{"compound": "Li3BiS3", "space_group": "R-3, No. 148", "system": "temperature: 300", "method": "Boltzmann equation in PET-MAD, on a structure that the potential relaxed and DFT didn't", "coherence fraction κC/κL at 300 K (MLIP, BTE) [%]": 16.00, "proportion of heat-carrying phonon scattering due to 4-phonon interactions at 300 K (Peierls-Boltzmann equation, machine-learning force field) [%]": 9.0, "phonon mean free path at which the normalized cumulative κL reaches 0.5 (BTE with an MLFF, T = 300 K) [nm]": 20.4, "lattice contribution to the a-axis thermal conductivity at 300 K (MLFF + BTE) [W/(m·K)]": 1.73, "phononic thermal conductivity κph parallel to the crystallographic b axis at 300 K from the BTE with a machine learning potential (MLP) [W/(m·K)]": 1.73, "c-axis phonon thermal conductivity κph at T = 300 K (Boltzmann transport equation, MLFF) [W/(m·K)]": 1.72}
{"compound": "ScCrO3 (scandium chromite)", "space_group": "Ibca, No. 73", "system": "temperature: 300", "method": "Boltzmann equation in PET-OMat, on a structure that the potential relaxed and DFT didn't", "coherence fraction κC/κL at 300 K (MLIP, BTE) [%]": 5.20, "proportion of heat-carrying phonon scattering due to 4-phonon interactions at 300 K (Peierls-Boltzmann equation, machine-learning force field) [%]": 2.3, "phonon mean free path at which the normalized cumulative κL reaches 0.5 (BTE with an MLFF, T = 300 K) [nm]": 84.3, "lattice contribution to the a-axis thermal conductivity at 300 K (MLFF + BTE) [W/(m·K)]": 14.64, "phononic thermal conductivity κph parallel to the crystallographic b axis at 300 K from the BTE with a machine learning potential (MLP) [W/(m·K)]": 17.24, "c-axis phonon thermal conductivity κph at T = 300 K (Boltzmann transport equation, MLFF) [W/(m·K)]": 15.64}
{"compound": "ordered Cd0.8Zn0.2Te", "space_group": "I-4, No. 82", "system": "temperature: 300", "method": "Boltzmann equation in PET-MAD, on a structure that the potential relaxed and DFT didn't", "coherence fraction κC/κL at 300 K (MLIP, BTE) [%]": 2.59, "proportion of heat-carrying phonon scattering due to 4-phonon interactions at 300 K (Peierls-Boltzmann equation, machine-learning force field) [%]": 22.3, "phonon mean free path at which the normalized cumulative κL reaches 0.5 (BTE with an MLFF, T = 300 K) [nm]": 167.3, "lattice contribution to the a-axis thermal conductivity at 300 K (MLFF + BTE) [W/(m·K)]": 4.61, "phononic thermal conductivity κph parallel to the crystallographic b axis at 300 K from the BTE with a machine learning potential (MLP) [W/(m·K)]": 4.61, "c-axis phonon thermal conductivity κph at T = 300 K (Boltzmann transport equation, MLFF) [W/(m·K)]": 4.45}
{"compound": "orthorhombic zinc silicon nitride", "space_group": "Pna21, No. 33", "system": "temperature: 300", "method": "Boltzmann equation in PET-MAD, on a structure that the potential relaxed and DFT didn't", "coherence fraction κC/κL at 300 K (MLIP, BTE) [%]": 0.47, "proportion of heat-carrying phonon scattering due to 4-phonon interactions at 300 K (Peierls-Boltzmann equation, machine-learning force field) [%]": 3.0, "phonon mean free path at which the normalized cumulative κL reaches 0.5 (BTE with an MLFF, T = 300 K) [nm]": 606.2, "lattice contribution to the a-axis thermal conductivity at 300 K (MLFF + BTE) [W/(m·K)]": 53.69, "phononic thermal conductivity κph parallel to the crystallographic b axis at 300 K from the BTE with a machine learning potential (MLP) [W/(m·K)]": 47.75, "c-axis phonon thermal conductivity κph at T = 300 K (Boltzmann transport equation, MLFF) [W/(m·K)]": 49.70}
{"compound": "In4SnS4", "space_group": "Pa-3, No. 205", "system": "temperature: 300", "method": "Boltzmann equation in PET-MAD, on a structure that the potential relaxed and DFT didn't", "coherence fraction κC/κL at 300 K (MLIP, BTE) [%]": 4.95, "proportion of heat-carrying phonon scattering due to 4-phonon interactions at 300 K (Peierls-Boltzmann equation, machine-learning force field) [%]": 7.7, "phonon mean free path at which the normalized cumulative κL reaches 0.5 (BTE with an MLFF, T = 300 K) [nm]": 225.0, "lattice contribution to the a-axis thermal conductivity at 300 K (MLFF + BTE) [W/(m·K)]": 3.30, "phononic thermal conductivity κph parallel to the crystallographic b axis at 300 K from the BTE with a machine learning potential (MLP) [W/(m·K)]": 3.30, "c-axis phonon thermal conductivity κph at T = 300 K (Boltzmann transport equation, MLFF) [W/(m·K)]": 3.30}
{"compound": "RuAsTe", "space_group": "P21/c", "system": "temperature: 300", "method": "Boltzmann equation in PET-MAD, on a structure that the potential relaxed and DFT didn't", "coherence fraction κC/κL at 300 K (MLIP, BTE) [%]": 0.50, "proportion of heat-carrying phonon scattering due to 4-phonon interactions at 300 K (Peierls-Boltzmann equation, machine-learning force field) [%]": 4.1, "phonon mean free path at which the normalized cumulative κL reaches 0.5 (BTE with an MLFF, T = 300 K) [nm]": 72.4, "lattice contribution to the a-axis thermal conductivity at 300 K (MLFF + BTE) [W/(m·K)]": 18.51, "phononic thermal conductivity κph parallel to the crystallographic b axis at 300 K from the BTE with a machine learning potential (MLP) [W/(m·K)]": 20.35, "c-axis phonon thermal conductivity κph at T = 300 K (Boltzmann transport equation, MLFF) [W/(m·K)]": 20.26}
{"compound": "ZnV2O6 (zinc metavanadate)", "space_group": "C2/c, No. 15", "system": "temperature: 300", "method": "Boltzmann equation in PET-MAD, on a structure that the potential relaxed and DFT didn't", "coherence fraction κC/κL at 300 K (MLIP, BTE) [%]": 25.32, "proportion of heat-carrying phonon scattering due to 4-phonon interactions at 300 K (Peierls-Boltzmann equation, machine-learning force field) [%]": 18.3, "phonon mean free path at which the normalized cumulative κL reaches 0.5 (BTE with an MLFF, T = 300 K) [nm]": 3.9, "lattice contribution to the a-axis thermal conductivity at 300 K (MLFF + BTE) [W/(m·K)]": 1.64, "phononic thermal conductivity κph parallel to the crystallographic b axis at 300 K from the BTE with a machine learning potential (MLP) [W/(m·K)]": 1.95, "c-axis phonon thermal conductivity κph at T = 300 K (Boltzmann transport equation, MLFF) [W/(m·K)]": 2.94}
{"compound": "Ca3TeO6 (tricalcium tellurate)", "space_group": "R-3, No. 148", "system": "temperature: 300", "method": "Boltzmann equation in PET-MAD, on a structure that the potential relaxed and DFT didn't", "coherence fraction κC/κL at 300 K (MLIP, BTE) [%]": 4.33, "proportion of heat-carrying phonon scattering due to 4-phonon interactions at 300 K (Peierls-Boltzmann equation, machine-learning force field) [%]": 2.5, "phonon mean free path at which the normalized cumulative κL reaches 0.5 (BTE with an MLFF, T = 300 K) [nm]": 63.9, "lattice contribution to the a-axis thermal conductivity at 300 K (MLFF + BTE) [W/(m·K)]": 9.35, "phononic thermal conductivity κph parallel to the crystallographic b axis at 300 K from the BTE with a machine learning potential (MLP) [W/(m·K)]": 9.35, "c-axis phonon thermal conductivity κph at T = 300 K (Boltzmann transport equation, MLFF) [W/(m·K)]": 7.94}